Computed values

When Ag2ZnSiO4 (space group Pc) is calculated with AMSET without the carriers' screening of phonons (r²SCAN's bands fitted to HSE06's, with spin-orbit coupling), the polar optical phonon (POP) fraction of intrinsic electron scattering at 600 K is 96 %, the AMSET n-type PF_best/PF_worst at 600 K and the optimal doping for the best axis is 1.3, the maximum n-type power factor along the best axis at 600 K (AMSET) is 2.3 μW/(cm K²), the AMSET n-type conductivity at 600 K for n = 10¹⁹ cm⁻³ is 22 S/cm and the electron mobility at n = 10¹⁹ cm⁻³ and 600 K (AMSET) is 14 cm2/V·s.
We ran AMSET without the carriers' screening of phonons (r²SCAN's bands fitted to HSE06's, with spin-orbit coupling) on chalcopyrite AgInS2 (space group I-42d) and found that its polar optical phonon (POP) fraction of intrinsic electron scattering at 600 K is 90 %, its AMSET n-type PF_best/PF_worst at 600 K and the optimal doping for the best axis is 1.0, its maximum n-type power factor along the best axis at 600 K (AMSET) is 4.5 μW/(cm K²), its AMSET n-type conductivity at 600 K for n = 10¹⁹ cm⁻³ is 142 S/cm and its electron mobility at n = 10¹⁹ cm⁻³ and 600 K (AMSET) is 88 cm2/V·s.